Computed values

[DFT (LDA)] Ca4BiTe2I (I4/mmm), (100) slab, 15.8 Å thick layer: electron affinity = 3.3 eV
[MS-B86bl] Mo7RuN8 (P3m1): density of states within about 0.4 eV of the Fermi level = 0.359 states/eV per atom
[HSEsol] HfCu2 (P6/mmm), (10-11) slab, 15.6 Å thick layer: calculated band gap = 0.0 eV
[hybrid DFT (HSE06)] Ti5Pt3 (P63/mcm): density of states within about 0.4 eV of the Fermi level = 0.640 states/eV per atom
[DFT (LDA)] Mg3Y3CuGe2 (P-62m), neutral Y vacancy, 27-atom cell, from the pure elements (remark: doubtful: it includes the strain energy of another functional's geometry): formation energy = 3.2 eV
[r2SCAN+rVV10] LaCrP2O8 (P-3), neutral O vacancy (3-fold site), 36-atom cell: net spin moment of the cell = 9 μB, largest spin moment on one atom = 2.556 μB
[SevenNet-0 (machine-learned potential)] V6RhSi (Pm-3), As incorporated on the Si sublattice, 1 out of 4: substitution energy = -0.1 eV
[DFT (r2SCAN)] Cu5Al, (10-10) surface slab, thickness ≈ 8 Å, indexed as {11-20} in the underlying hexagonal cell, Co substituted for the outermost Cu: density of states within about 0.2 eV of the Fermi level = 0.450 states/eV per atom, spin polarisation near the Fermi level = -25.36 %, largest spin moment on one atom = 1.852 μB